When the Ga–Li complex (Ga_Zn–Li_Zn) in InGaZnO4 (indium gallium zinc oxide) (space group P2/m) (Ga and Zn ordered in rows, charge 0, atom: Ga with 5 O at 1.88 to 2.13 Å, part of the defect) is calculated with PBEsol ΔSCF on r²SCAN geometries (remark: such values missed their lab check, which had only other elements), the Ga 2p XPS chemical shift relative to the defect-free host is 0.18 eV.